Relaxed structures from a DFT study of As on Si's site near the interface of Si4O5N2 on Si(001)

They can include metastable forms and reference structures, such as a clean host or a free molecule. Learned potentials proposed many of the starting structures, and made any amorphous part.

A periodic cell (AsH6N22O54Si153, charge -1), relaxed in HSE06:
236
Lattice="11.5491 0 0 0 11.5491 0 -0.5436 -0.5228 28.8671" pbc="T T T"
O 10.928 7.255 0.191
Si 2.105 3.378 0.396
O 3.292 11.338 0.359
O 0.389 11.377 0.37
Si 9.547 3.878 0.521
O 5.008 6.06 0.626
Si 4.937 11.273 0.63
Si 10.297 11.489 0.572
Si 4.543 7.605 0.696
Si 5.159 3.304 0.78
O 1.732 4.836 0.975
Si 9.488 7.428 1.035
Si 2.26 7.822 1.105
Si 1.842 11.428 1.172
Si 9.553 1.885 1.859
O 5.543 8.093 1.886
Si 5.36 5.251 2.046
Si 9.55 9.595 1.97
Si 5.492 1.498 2.124
Si 1.829 1.908 2.22
Si 9.304 5.481 2.245
Si 1.695 5.874 2.228
Si 5.534 9.692 2.309
Si 1.808 9.58 2.497
Si 7.584 1.732 3.277
Si 11.349 1.92 3.421
Si 7.312 5.642 3.416
Si 7.615 9.674 3.41
Si 11.279 5.67 3.518
Si 3.695 1.782 3.608
Si 3.607 5.631 3.584
Si 11.3 9.521 3.564
Si 3.709 9.629 3.794
Si 7.467 3.678 4.725
Si 7.449 7.635 4.72
Si 7.548 -0.039 4.836
Si 11.338 -0.028 4.806
Si 3.681 3.72 4.937
Si 11.363 3.76 4.876
Si 3.686 7.578 4.932
Si 11.298 7.583 4.888
Si 3.635 -0.023 5.071
Si 5.641 -0.086 6.249
Si 9.446 -0.059 6.205
Si 5.633 3.7 6.225
Si 9.386 3.735 6.16
Si 1.707 7.58 6.217
Si 5.624 7.607 6.23
Si 9.346 7.584 6.175
Si 1.65 -0.074 6.26
Si 1.726 3.717 6.252
Si 9.396 5.658 7.544
Si 9.406 9.53 7.528
Si 1.704 1.814 7.623
Si 5.613 1.803 7.61
Si 9.427 1.835 7.578
Si 1.73 5.661 7.588
Si 5.631 5.654 7.56
Si 1.69 9.521 7.551
Si 5.587 9.527 7.583
Si 3.662 1.777 8.926
Si 3.684 5.657 8.921
Si 11.334 5.656 8.924
Si 3.622 9.525 8.889
Si 7.512 9.532 8.928
Si 11.331 9.516 8.905
Si 7.52 1.789 8.957
Si 11.341 1.805 8.96
Si 7.516 5.654 8.953
Si -0.194 -0.137 10.312
Si 3.642 -0.141 10.292
Si 7.507 -0.128 10.333
Si -0.19 3.72 10.291
Si 3.67 3.699 10.26
Si 7.508 3.709 10.278
Si -0.19 7.611 10.264
Si 3.643 7.617 10.255
Si 7.516 7.609 10.275
Si 1.757 3.673 11.629
Si 5.585 3.699 11.622
Si 9.423 3.661 11.611
Si 1.729 7.571 11.646
Si 9.449 7.623 11.617
Si 5.569 7.677 11.6
Si 1.745 -0.155 11.684
Si 5.549 -0.144 11.665
Si 9.442 -0.139 11.683
Si 9.47 5.63 12.827
Si 5.527 5.708 12.83
Si 1.734 1.768 13.05
Si 5.554 1.773 13.007
Si 9.432 1.777 13.045
Si 1.744 5.599 12.951
Si 1.79 9.469 13.067
Si 5.606 9.531 13.102
Si 9.437 9.502 13.064
Si 7.504 5.783 14.021
Si -0.226 5.44 14.229
Si 3.69 5.673 14.287
Si -0.197 1.712 14.422
Si 7.471 1.727 14.366
Si 3.667 1.814 14.417
Si -0.164 9.416 14.383
Si 3.701 9.452 14.508
Si 7.547 9.621 14.503
Si 7.324 3.865 15.26
Si -0.134 7.357 15.51
Si 7.525 7.541 15.577
Si 3.607 3.806 15.719
Si -0.199 -0.238 15.781
Si 3.725 -0.107 15.783
Si -0.274 3.613 15.808
Si 3.739 7.462 15.85
Si 7.613 -0.021 16.032
Si 9.06 3.848 16.724
Si 5.618 4.441 16.769
Si 9.48 7.056 16.758
Si 1.691 6.849 16.881
Si 5.783 6.788 16.938
Si 1.737 0.194 16.975
H 1.717 1.692 16.966
Si 1.697 4.357 17.028
Si 5.568 -0.058 17.274
N 9.287 5.407 17.404
Si 9.667 -0.07 17.451
O 8.292 2.731 17.731
O 1.397 7.79 18.194
O 5.365 10.098 18.177
O 6.035 3.932 18.308
N 5.63 1.334 18.372
N 9.761 7.609 18.388
O 9.444 10.194 18.413
O 10.233 1.052 18.53
O 1.971 3.697 18.512
O 6.29 6.951 18.495
Si 6.888 2.574 18.557
Si 9.698 5.99 18.938
Si 1.841 -0.072 19.298
Si 9.38 8.911 19.392
O 11.127 5.438 19.458
O 3.433 8.639 19.529
Si 4.432 9.921 19.519
N 3.554 -0.129 19.556
Si 1.827 8.339 19.64
Si 4.525 1.3 19.734
N 1.043 1.465 19.902
Si 7.142 7.04 19.878
N 1.191 9.957 19.95
Si 10.873 1.268 20.025
Si 1.912 3.019 19.988
N 7.8 8.643 20.001
O 7.386 2.279 20.054
N 8.491 5.913 20.119
N 3.474 2.496 20.519
O 1.368 7.083 20.647
O 10.388 8.995 20.705
O 7.559 -0.33 20.794
O 10.107 2.439 20.838
Si 0.449 5.689 20.811
O 5.414 9.689 20.78
O 10.681 -0.051 20.936
O 1.318 4.271 20.934
H 6.141 6.814 20.923
Si 7.014 9.718 21.058
Si -0.049 10.122 21.128
Si 7.024 1.156 21.187
N 5.348 1.114 21.271
Si 9.028 5.636 21.729
H 2.866 0.496 22.019
Si 3.867 1.565 22.013
N 10.761 5.87 22.029
Si 9.226 2.633 22.21
O 8.647 4.135 22.183
O 7.937 1.657 22.413
O 8.102 6.683 22.545
O 7.313 9.246 22.588
O 0.691 10.146 22.573
Si 7.247 7.801 23.326
O 5.664 7.414 23.387
O 10.154 2.351 23.47
O 3.994 1.961 23.58
Si 10.968 6.144 23.732
H 1.033 4.524 23.85
O 10.802 7.717 24.113
Si 1.092 10.741 24.06
O 2.571 -0.154 24.314
O 0.039 0.362 24.317
N 0.856 5.413 24.303
H 7.099 4.368 24.376
O 9.634 5.513 24.432
O 3.266 8.051 24.366
Si 4.753 7.507 24.722
Si 10.659 1.579 24.794
Si 3.638 0.96 24.855
N 7.864 7.752 24.922
N 0.926 9.41 25.115
N 7.129 4.969 25.185
Si 8.41 6.086 25.33
O 4.972 0.209 25.384
O 4.648 6.04 25.424
Si 10.945 8.715 25.394
O 9.838 9.877 25.534
O 9.426 0.917 25.646
O -0.045 2.669 25.608
Si 2.222 8.411 25.572
N 5.424 8.639 25.836
O 3.114 1.905 26.041
Si 1.337 5.449 25.972
Si 7.112 8.852 26.045
N 7.34 10.579 26.052
Si 5.772 5.147 26.206
O 1.817 6.982 26.213
O 2.512 4.404 26.34
Si 8.982 11.041 26.296
Si 5.96 -0.083 26.66
O 2.973 9.292 26.686
N 5.151 3.665 26.798
O 10.944 7.861 26.758
Si 3.458 3.231 26.934
N -0.004 5.169 27.019
N 8.906 6.141 26.952
As 10.783 3.427 27.159
Si 4.485 9.095 27.19
O 6.471 1.301 27.314
O 6.336 6.015 27.468
Si 10.501 6.456 27.46
O 7.502 8.374 27.549
O 9.237 -0.484 27.896
N 5.095 10.55 27.884
Si 6.177 2.784 27.952
Si 7.672 6.794 27.966
O 0.521 2.559 28.059
O 4.439 7.9 28.257
O 7.604 3.392 28.404
N 3.17 2.853 28.61
H 1.147 7.45 28.623

A periodic cell (H6N22O54Si154), relaxed in r2SCAN:
236
Lattice="11.5491 0 0 0 11.5491 0 -0.5436 -0.5228 28.8671" pbc="T T T"
Si 9.595 3.861 0.249
O 10.895 7.331 0.15
O 0.429 11.344 0.277
O 3.309 11.319 0.328
Si 2.182 3.33 0.451
Si 10.333 11.435 0.457
O 5.003 6.026 0.587
Si 4.953 11.244 0.607
Si 4.535 7.572 0.662
Si 5.229 3.283 0.759
O 1.734 4.786 0.999
Si 9.46 7.469 1.004
Si 2.263 7.798 1.078
Si 1.857 11.388 1.129
Si 9.657 1.864 1.702
O 5.569 8.065 1.825
Si 9.56 9.612 1.94
Si 5.414 5.233 2.006
Si 5.543 1.471 2.085
Si 9.437 5.462 2.091
Si 1.882 1.848 2.225
Si 1.757 5.858 2.233
Si 5.554 9.661 2.271
Si 1.824 9.555 2.471
Si 7.652 1.758 3.186
Si 7.422 5.579 3.304
Si 11.386 1.912 3.372
Si 7.635 9.668 3.372
Si 11.334 5.654 3.489
Si 11.317 9.513 3.532
Si 3.759 1.755 3.593
Si 3.676 5.612 3.568
Si 3.735 9.608 3.761
Si 7.528 7.596 4.644
Si 7.519 3.667 4.685
Si 7.619 -0.026 4.772
Si 11.368 -0.036 4.776
Si 11.39 3.745 4.846
Si 3.718 3.701 4.916
Si 3.729 7.562 4.908
Si 11.324 7.575 4.858
Si 3.685 -0.048 5.049
Si 9.423 3.725 6.143
Si 1.69 -0.076 6.23
Si 5.704 -0.077 6.204
Si 9.486 -0.062 6.185
Si 1.757 3.705 6.226
Si 5.675 3.692 6.193
Si 1.742 7.567 6.188
Si 5.69 7.579 6.172
Si 9.384 7.574 6.155
Si 5.673 5.646 7.536
Si 9.427 5.651 7.531
Si 1.724 9.513 7.522
Si 5.658 9.516 7.528
Si 9.441 9.524 7.51
Si 1.735 1.806 7.605
Si 5.654 1.8 7.588
Si 9.458 1.829 7.567
Si 1.758 5.652 7.567
Si 3.675 9.521 8.844
Si 3.698 1.778 8.907
Si 11.374 1.803 8.949
Si 7.547 5.649 8.945
Si 3.717 5.654 8.898
Si 11.365 5.651 8.913
Si 7.55 9.529 8.919
Si 11.368 9.513 8.889
Si 7.551 1.79 8.951
Si 3.678 7.62 10.232
Si -0.166 -0.139 10.303
Si 3.677 -0.147 10.267
Si 7.534 -0.129 10.328
Si -0.164 3.718 10.287
Si 3.699 3.7 10.25
Si 7.532 3.709 10.283
Si -0.162 7.609 10.255
Si 7.544 7.606 10.271
Si 1.784 3.677 11.626
Si 5.604 3.706 11.63
Si 9.451 3.665 11.617
Si 1.762 7.578 11.635
Si 9.476 7.625 11.617
Si 5.593 7.679 11.599
Si 1.778 -0.155 11.671
Si 5.572 -0.139 11.662
Si 9.469 -0.135 11.681
Si 9.493 5.635 12.838
Si 5.543 5.718 12.845
Si 1.757 1.77 13.048
Si 5.567 1.776 13.017
Si 1.767 5.607 12.952
Si 9.454 1.778 13.054
Si 1.814 9.475 13.065
Si 5.622 9.538 13.104
Si 9.46 9.508 13.066
Si 7.525 5.791 14.037
Si -0.201 5.456 14.243
Si 3.699 5.689 14.308
Si -0.172 1.719 14.435
Si 7.488 1.735 14.377
Si 3.677 1.823 14.437
Si -0.142 9.429 14.389
Si 3.718 9.466 14.52
Si 7.566 9.63 14.505
Si 7.335 3.871 15.277
Si -0.119 7.377 15.528
Si 7.536 7.558 15.592
Si 3.615 3.82 15.744
Si -0.181 -0.232 15.802
Si 3.732 -0.098 15.812
Si -0.254 3.625 15.825
Si 3.735 7.486 15.879
Si 7.626 -0.014 16.046
Si 9.075 3.865 16.737
Si 5.63 4.448 16.796
Si 9.493 7.09 16.778
Si 5.784 6.802 16.945
Si 1.684 6.892 16.939
Si 1.745 0.161 17.031
H 1.733 1.66 17.06
Si 1.706 4.381 17.064
Si 5.583 -0.054 17.297
N 9.295 5.431 17.408
Si 9.68 -0.047 17.47
O 8.313 2.759 17.762
O 1.355 7.848 18.244
O 5.366 10.099 18.201
O 6.052 3.945 18.341
N 5.655 1.337 18.406
N 9.776 7.63 18.421
O 10.245 1.114 18.519
O 1.978 3.704 18.543
O 6.286 6.963 18.505
O 9.466 10.229 18.459
Si 6.912 2.587 18.59
Si 9.706 5.999 18.947
Si 1.841 -0.07 19.371
Si 9.381 8.932 19.426
O 11.137 5.434 19.458
Si 4.427 9.925 19.543
N 3.562 -0.116 19.596
O 3.407 8.657 19.56
Si 1.799 8.365 19.706
Si 4.545 1.308 19.765
N 1.046 1.476 19.948
Si 7.138 7.04 19.886
Si 10.867 1.319 20.023
Si 1.925 3.026 20.02
N 7.796 8.643 20.018
O 7.423 2.283 20.087
N 8.487 5.901 20.122
N 1.187 9.983 20.095
N 3.489 2.507 20.549
O 1.351 7.087 20.692
O 7.564 -0.336 20.816
Si 0.444 5.68 20.822
O 10.36 9.024 20.771
O 5.405 9.686 20.808
O 10.59 -0.008 20.895
O 10.148 2.502 20.877
H 6.141 6.807 20.931
O 1.33 4.277 20.97
Si 7.008 9.714 21.077
Si 7.056 1.157 21.22
Si -0.123 10.196 21.201
N 5.375 1.137 21.314
Si 9.008 5.617 21.731
Si 3.885 1.581 22.041
N 10.745 5.825 22.034
H 2.904 0.492 22.057
O 8.62 4.128 22.232
Si 9.261 2.648 22.253
O 8.002 1.629 22.442
O 8.084 6.661 22.557
O 7.292 9.23 22.611
O 0.464 10.398 22.711
Si 7.205 7.773 23.321
O 5.614 7.387 23.368
O 10.202 2.394 23.535
O 3.963 2.003 23.61
Si 10.948 6.112 23.726
H 1.178 4.611 23.814
O 10.805 7.708 24.031
Si 0.968 10.882 24.205
O 2.494 -0.106 24.341
H 7.053 4.363 24.319
N 0.813 5.38 24.361
O 3.176 8.02 24.353
O 9.627 5.513 24.47
O 0.055 0.563 24.742
Si 4.671 7.471 24.684
Si 3.579 0.992 24.865
N 7.811 7.707 24.926
Si 10.416 1.645 24.952
N 0.849 9.448 25.137
N 7.091 4.93 25.155
Si 8.365 6.051 25.328
Si 10.878 8.707 25.312
O 4.906 0.225 25.389
O 4.578 5.99 25.378
O 9.757 9.861 25.393
O 9.117 0.847 25.495
Si 2.146 8.431 25.562
N 5.342 8.589 25.805
O 3.017 1.926 26.049
O 10.7 2.8 26.035
Si 1.284 5.461 26.026
Si 7.024 8.787 26.031
N 7.246 10.501 26.022
Si 5.721 5.117 26.156
O 1.738 7.008 26.242
Si 8.873 10.965 26.202
O 2.459 4.42 26.419
Si 5.912 -0.117 26.633
N 5.12 3.624 26.747
O 10.832 7.84 26.67
O 2.916 9.317 26.665
Si 3.43 3.228 26.945
N 8.834 6.091 26.968
N -0.061 5.157 27.093
Si 4.423 9.074 27.159
O 6.473 1.254 27.287
O 6.267 5.977 27.438
Si 10.427 6.465 27.433
Si 10.949 3.524 27.471
O 7.418 8.338 27.547
O 9.26 11.001 27.784
Si 6.178 2.753 27.87
N 5.07 10.514 27.856
Si 7.592 6.761 27.964
O 0.583 2.577 28.096
O 7.642 3.384 28.219
O 4.382 7.862 28.206
N 3.215 2.826 28.624
H 1.132 7.419 28.603

A periodic cell (AsH12N44O108Si307, charge +1), relaxed in HSE06:
472
Lattice="11.5491 11.5491 0 -11.5491 11.5491 0 -0.5436 -0.5228 28.8671" pbc="T T T"
O -0.664 7.4 0.133
Si -2.076 4.119 0.204
O -0.65 18.792 0.163
O -11.141 11.152 0.338
O 3.309 11.305 0.348
O 0.395 11.359 0.318
Si 2.011 3.895 0.418
O -8.279 11.248 0.385
Si -1.246 11.438 0.501
Si -2.276 15.34 0.538
O 5.094 6.049 0.569
Si 4.567 7.574 0.645
Si -6.631 11.235 0.643
Si 10.323 11.198 0.591
Si 4.953 11.261 0.628
O 5.188 17.581 0.598
Si -6.97 7.529 0.663
Si -6.554 14.863 0.743
Si 2.267 15.097 0.655
O -1.784 2.663 0.802
Si 5.303 14.877 0.787
Si -2.103 7.552 0.985
Si 2.275 7.679 1.028
Si -2.095 18.908 1
Si 2.283 19.045 1.033
O 1.455 2.578 1.136
Si 1.849 11.366 1.132
Si -9.72 11.132 1.197
O 5.57 8.077 1.82
Si -2 13.327 1.809
O -5.998 8.069 1.851
Si 1.779 5.642 2.04
Si -2.002 9.634 1.987
Si 9.65 13.04 1.978
Si -6.133 16.777 1.99
Si 5.49 16.796 2.045
Si 1.825 17.011 2.05
Si -1.998 20.982 2.027
Si -2.134 5.576 2.116
Si -6.142 13.047 2.079
Si 5.518 13.031 2.101
Si 1.861 13.381 2.23
Si -2.169 16.987 2.215
Si -6.016 9.654 2.308
Si 5.547 9.661 2.291
Si 1.812 9.466 2.418
Si -9.856 13.079 2.408
Si 1.828 20.802 2.458
Si -4.014 13.27 3.226
Si 7.594 13.208 3.28
Si -0.163 5.529 3.402
Si -4.115 5.56 3.372
Si -3.938 9.644 3.405
Si 7.61 9.603 3.422
Si -0.19 13.393 3.399
Si -4.18 17.104 3.38
Si -0.143 17.053 3.428
Si 3.647 5.561 3.502
Si -0.219 9.444 3.532
Si 3.672 17.093 3.524
Si -0.24 1.691 3.64
Si -7.886 13.268 3.627
Si 3.728 13.274 3.613
Si -0.209 20.909 3.573
Si 3.704 9.562 3.747
Si -7.843 9.528 3.775
Si -4.02 7.575 4.685
Si 7.485 7.552 4.702
Si -4.071 15.174 4.726
Si 7.523 15.163 4.722
Si -0.204 7.469 4.809
Si -0.189 11.441 4.786
Si 7.582 11.434 4.849
Si -3.994 11.489 4.807
Si -0.18 3.678 4.876
Si 3.676 3.68 4.909
Si 3.692 7.507 4.878
Si -0.172 15.214 4.869
Si 3.715 15.217 4.923
Si -0.193 18.965 4.85
Si 3.718 19.031 4.905
Si -0.205 22.844 4.928
Si 3.659 11.45 5.046
Si -7.922 11.432 5.055
Si -2.14 7.51 6.143
Si -2.158 19.029 6.147
Si -2.136 3.684 6.178
Si 1.739 3.675 6.247
Si -5.879 7.515 6.185
Si 1.729 7.511 6.182
Si 5.635 7.524 6.189
Si -5.904 11.41 6.223
Si -2.087 11.442 6.177
Si 1.676 11.427 6.242
Si 5.657 11.402 6.239
Si -5.921 15.203 6.208
Si -2.146 15.223 6.157
Si 1.754 15.208 6.238
Si 5.664 15.203 6.21
Si 1.746 19.041 6.207
Si -9.863 11.383 6.309
Si 9.441 11.375 6.266
Si -5.921 9.456 7.542
Si -2.108 9.472 7.497
Si 1.708 9.463 7.521
Si -2.128 20.962 7.55
Si 1.719 1.763 7.62
Si -2.132 5.612 7.553
Si 1.745 5.616 7.587
Si 5.614 9.453 7.557
Si -5.934 13.301 7.592
Si -2.102 13.325 7.571
Si 1.729 13.311 7.614
Si 5.637 13.301 7.596
Si 9.454 13.317 7.585
Si -5.909 17.15 7.557
Si -2.138 17.14 7.552
Si 1.753 17.143 7.594
Si 5.662 17.148 7.562
Si 1.726 20.973 7.569
Si -0.195 5.62 8.931
Si 3.696 5.618 8.923
Si -7.88 9.461 8.883
Si -4.007 9.477 8.905
Si -0.192 9.48 8.889
Si 3.644 9.477 8.866
Si 7.521 9.453 8.935
Si -7.873 13.288 8.925
Si -4.02 13.294 8.941
Si 3.686 13.288 8.919
Si -0.195 17.159 8.929
Si 3.708 17.159 8.923
Si -0.192 21.006 8.914
Si -0.185 1.763 8.968
Si -4.011 5.614 8.963
Si -0.186 13.315 8.952
Si 7.538 13.293 8.954
Si -4.024 17.155 8.956
Si -4.022 3.666 10.285
Si -0.172 3.684 10.297
Si -7.88 7.572 10.267
Si -4.016 7.573 10.281
Si -0.174 7.583 10.265
Si 3.659 7.585 10.256
Si 7.522 7.553 10.299
Si -11.723 11.368 10.314
Si -7.885 11.361 10.282
Si -4.025 11.376 10.317
Si -0.174 11.377 10.305
Si 3.663 11.366 10.279
Si 7.525 11.37 10.325
Si -7.866 15.211 10.264
Si -4.03 15.211 10.279
Si -0.172 15.228 10.294
Si 3.692 15.207 10.265
Si -0.173 19.113 10.281
Si -2.106 3.635 11.62
Si 1.772 3.65 11.636
Si -5.959 7.649 11.615
Si -2.083 7.604 11.623
Si 1.745 7.555 11.649
Si 5.575 7.648 11.618
Si -5.952 15.22 11.629
Si -2.11 15.183 11.613
Si 1.775 15.197 11.633
Si 5.604 15.221 11.632
Si -2.086 19.145 11.633
Si -9.783 11.364 11.684
Si -5.981 11.379 11.661
Si -2.091 11.387 11.677
Si 1.765 11.371 11.679
Si 5.566 11.377 11.662
Si 9.458 11.382 11.685
Si 1.749 19.097 11.659
Si -2.062 5.61 12.833
Si -6.004 5.683 12.845
Si 5.534 5.681 12.842
Si -2.063 17.152 12.838
Si 1.757 5.584 12.957
Si -5.984 13.298 13.017
Si -2.101 13.303 13.05
Si 5.569 13.297 13.018
Si 1.762 17.126 12.96
Si -2.101 1.752 13.055
Si -9.749 9.455 13.084
Si -5.931 9.516 13.111
Si -2.098 9.489 13.071
Si 1.805 9.457 13.075
Si 5.619 9.517 13.114
Si 9.451 9.487 13.08
Si -9.799 13.294 13.054
Si 1.751 13.297 13.054
Si -4.026 5.769 14.031
Si -4.033 17.32 14.024
Si -0.21 5.441 14.241
Si -0.207 16.987 14.243
Si 3.695 5.665 14.301
Si 3.702 17.215 14.302
Si -0.179 1.708 14.436
Si -0.149 9.419 14.394
Si -4.063 13.273 14.374
Si -0.179 13.258 14.433
Si 7.486 13.268 14.38
Si -7.875 13.356 14.433
Si 3.678 13.359 14.431
Si -0.153 20.975 14.41
Si -7.836 9.454 14.524
Si 3.715 9.458 14.524
Si -3.99 9.622 14.51
Si 7.56 9.626 14.519
Si -4.217 3.857 15.275
Si -4.216 15.411 15.273
Si -0.12 7.362 15.525
Si -0.119 18.911 15.526
Si -4.014 7.539 15.576
Si -4.015 19.087 15.572
Si 3.607 3.805 15.739
Si 3.613 15.355 15.741
Si -0.264 3.618 15.821
Si -11.736 11.329 15.822
Si -0.178 11.315 15.801
Si -7.818 11.445 15.813
Si 3.741 11.451 15.813
Si -0.262 15.166 15.825
Si -7.807 7.464 15.862
Si 3.745 7.465 15.858
Si -3.925 11.536 16.049
Si 7.628 11.541 16.066
Si -2.481 3.86 16.738
Si -2.479 15.415 16.737
Si -2.061 7.075 16.766
Si -5.927 15.996 16.78
Si 5.627 15.99 16.79
Si -2.062 18.627 16.763
Si -5.762 6.792 16.936
Si 5.79 6.797 16.937
Si 1.7 6.874 16.912
Si 1.695 18.427 16.921
Si -9.801 11.742 17.026
Si 1.753 11.748 17.01
H -9.812 13.241 17.019
H 1.731 13.248 16.993
Si 1.7 4.371 17.053
Si 1.704 15.924 17.054
Si -5.971 11.513 17.301
Si 5.582 11.519 17.315
N -2.263 5.425 17.41
N -2.256 16.978 17.413
Si -1.865 11.514 17.465
Si 9.685 11.543 17.504
O -3.251 14.305 17.749
O -3.246 2.757 17.761
O 1.406 7.838 18.216
O -6.189 10.124 18.204
O 5.359 10.126 18.211
O 1.394 19.389 18.227
O -5.508 15.503 18.324
O 6.049 15.5 18.334
N -1.792 7.63 18.405
O -2.073 10.231 18.437
N -5.902 12.903 18.408
N 5.66 12.902 18.432
N -1.792 19.194 18.396
O 1.963 3.713 18.542
O -5.258 6.981 18.491
O 6.299 6.989 18.49
O 9.492 10.247 18.459
O -1.304 12.666 18.525
O 1.981 15.27 18.542
O -1.326 1.141 18.588
Si -4.648 14.151 18.582
Si 6.912 14.152 18.606
Si -1.863 6.008 18.945
Si -1.853 17.573 18.944
Si 1.853 11.515 19.345
Si -2.16 8.942 19.406
Si -9.708 11.507 19.365
Si -2.157 20.496 19.411
O -0.433 5.447 19.46
Si -7.121 9.955 19.546
O -0.425 17.017 19.467
O -8.127 8.68 19.565
O 3.426 8.683 19.576
Si 4.432 9.959 19.557
N -7.99 11.459 19.602
N 3.566 11.465 19.614
Si 1.819 8.383 19.671
Si 1.818 19.927 19.684
Si -7.009 12.883 19.768
Si 4.549 12.886 19.791
Si -4.415 7.076 19.873
N 1.049 13.049 19.938
Si -4.408 18.64 19.874
N 1.042 1.494 19.967
Si 1.915 3.05 20.023
N -3.746 8.675 20.006
N 7.803 8.694 20.008
N 1.193 10.001 20.02
Si -0.676 12.877 20.026
Si 1.924 14.602 20.021
Si -0.681 1.324 20.089
N -3.079 5.927 20.125
N -10.352 9.994 20.059
O -4.139 13.871 20.082
O 7.431 13.878 20.108
N -3.063 17.506 20.125
N -8.069 14.082 20.551
N 3.486 14.089 20.564
O 1.351 7.115 20.664
O -1.165 9.037 20.736
O 1.363 18.661 20.678
O -1.163 20.564 20.745
Si 0.438 5.72 20.804
O -6.133 9.723 20.803
O 5.422 9.736 20.813
O -3.987 11.26 20.802
O 7.57 11.272 20.838
Si 0.445 17.268 20.817
H -5.413 6.86 20.923
H 6.142 6.87 20.922
O -0.933 11.546 20.895
O 10.609 11.523 20.92
O -1.396 14.044 20.899
O -1.354 2.466 21.039
O 1.318 4.313 20.963
O 1.321 15.858 20.962
Si -4.53 9.759 21.054
Si 7.024 9.768 21.071
Si -0.088 10.201 21.15
Si -4.499 12.749 21.212
Si 7.064 12.763 21.247
Si -0.096 21.73 21.181
N -6.178 12.725 21.314
N 5.381 12.745 21.337
Si -2.548 5.657 21.729
Si -2.535 17.221 21.728
N -0.815 5.911 22.012
Si -7.666 13.165 22.042
N -0.799 17.448 22.033
H -8.638 12.069 22.067
H 2.922 12.091 22.087
Si 3.892 13.188 22.065
O -2.917 15.724 22.199
O -2.892 4.171 22.265
Si -2.3 14.238 22.253
Si -2.283 2.681 22.376
O -3.561 13.225 22.438
O 7.99 13.228 22.491
O -3.471 6.699 22.566
O -4.229 9.288 22.588
O 7.322 9.285 22.601
O 0.573 10.385 22.633
O -3.462 18.254 22.566
O -11.028 10.37 22.683
Si -4.332 7.843 23.304
Si 7.223 7.836 23.314
O -5.922 7.476 23.361
O 5.632 7.465 23.363
O -7.587 13.594 23.613
O 3.972 13.62 23.637
O -1.405 14.036 23.575
H 1.214 4.8 23.714
Si -0.619 6.244 23.686
H 1.236 16.282 23.736
Si -0.596 17.728 23.724
O -1.455 2.502 23.762
O -0.776 7.829 24.021
Si 1.017 10.93 24.118
O -0.757 19.306 24.106
Si -10.566 10.901 24.166
H -4.474 4.445 24.307
N 0.818 5.535 24.283
O -8.34 8.12 24.337
O 3.22 8.126 24.335
O -9.06 11.502 24.341
H -4.483 15.959 24.316
N 0.847 17.014 24.314
O 2.515 11.528 24.353
O -1.915 17.1 24.448
O -1.902 5.619 24.471
O 0.036 0.572 24.645
O 0.033 12.122 24.559
Si -6.857 7.555 24.676
Si 4.703 7.556 24.68
N -3.733 7.8 24.914
Si -7.981 12.597 24.871
Si 3.601 12.615 24.898
Si -1.058 13.242 24.93
N -3.729 19.321 24.922
Si -1.033 1.687 25.096
N -4.443 5.011 25.143
N 0.873 9.536 25.098
N -4.451 16.532 25.145
N 0.865 21.051 25.142
O -6.958 6.067 25.35
Si -3.183 6.149 25.305
Si -0.662 8.835 25.291
Si -3.173 17.66 25.302
O 4.594 6.072 25.365
O -1.788 9.978 25.403
O -6.677 11.822 25.428
O 4.922 11.831 25.415
Si -0.647 20.31 25.38
Si -9.371 8.507 25.549
Si 2.183 8.551 25.527
O 9.79 9.922 25.511
O -2.333 12.518 25.625
N -6.192 8.652 25.825
N 5.372 8.659 25.819
O 9.279 12.487 25.822
Si 1.306 5.615 25.921
Si -4.514 8.884 26.023
Si 7.055 8.851 26.045
N -4.3 10.604 26.035
O -0.473 14.313 25.976
Si 1.338 17.095 25.966
Si -5.82 5.197 26.133
N 7.286 10.573 26.065
O -8.544 13.546 26.056
O 3.062 13.53 26.117
Si -5.821 16.732 26.139
O -0.378 2.727 26.187
O 1.769 7.131 26.201
Si -2.665 11.063 26.246
O 1.794 18.626 26.21
O 2.412 4.51 26.302
Si 8.914 11 26.361
O 2.485 16.037 26.405
O 2.948 9.414 26.644
O -0.702 7.996 26.668
O -8.613 9.371 26.671
Si -5.663 11.488 26.664
Si 5.932 11.49 26.654
N -6.484 15.264 26.746
N 5.122 15.261 26.749
O -0.659 19.457 26.748
N -2.707 6.199 26.946
Si -8.177 14.898 26.89
N -2.687 17.716 26.928
N -0.034 5.366 27.009
Si 3.434 14.86 26.995
N -0.009 16.79 27.008
Si -7.118 9.111 27.184
Si 4.441 9.139 27.165
O -5.141 12.877 27.312
O 6.488 12.879 27.283
O -5.273 6.081 27.395
Si -1.135 6.631 27.399
Si -0.395 15.146 27.351
O -5.261 17.581 27.413
Si -1.098 18.047 27.424
O -4.112 8.432 27.538
O 7.438 8.377 27.558
As -0.414 3.712 27.66
O -2.323 11.019 27.836
Si 6.18 14.38 27.832
Si -3.958 6.856 27.935
N -6.488 10.551 27.894
N 5.09 10.568 27.881
Si -5.564 14.329 27.921
Si -3.927 18.342 27.936
O 9.195 10.908 27.959
O -3.907 3.545 28.088
O -7.185 7.91 28.246
O 4.356 7.927 28.214
O 0.73 14.422 28.246
O -1.728 15.055 28.236
H 1.19 7.354 28.542
N 3.001 3.1 28.576
O -4.22 14.964 28.562
H 1.194 18.808 28.564
N 3.266 14.54 28.712
